DFT results

Formula, Space group, Method, Bulk modulus B [GPa]
Y5HfN6, #12, PET-OMAD-S (machine-learned potential), 193
Pd2AgSn, Fm-3m, PET-MAD-S 1.6 (machine-learned potential), 127
CrMn3Ni2, #38, MACE-MPA-0 (machine-learned potential), 83
Sn4Ge6SiC, Cm, r2SCAN meta-GGA, 67
ordered W0.6Mo0.4S2, #8, rVV10, 59
Cs6Sn2BiSb5, P1, PET-MAD-S 1.6 (machine-learned potential), 16
Rh8Ni, I4/mmm, MACE-MPA-0 (machine-learned potential), 278
Zn3AlGa4, R-3m, HISS, 67
BiSb3Ge2O10, P1, MACE-MPA-0+D3(BJ) (machine-learned potential), 52
Ta3V3FeIr, #146, r2SCAN meta-GGA, 240
Co4Cu3, R-3m, GGA-PBEsol, 203
HgMg2S2Se, #8, PET-OMAD-S (machine-learned potential), 53